First-principles data

crystal, system, theory, remark, O 1s core-electron binding energy shift (ΔCEBE) relative to O bound to Mo in an isolated MoO2Cl2 molecule once the adsorbate-free substrate's work function is added [eV]
TiN(111) with a mixed O/OH termination (O:OH = 2:1) filling all sites of the next N layer, "O atom (in ClMoO2; bonded to Mo; accepting an H bond from O; one of 2 alike) of the adsorbed product of the step O-H* + MoO2Cl2 → O-MoO2Cl* + HCl, adsorbed at an areal density of 1.08/nm²", PBEsol ΔSCF on r2SCAN+rVV10 geometries, not checked against measurements; an idealized termination; the product may have lower forms, -4.35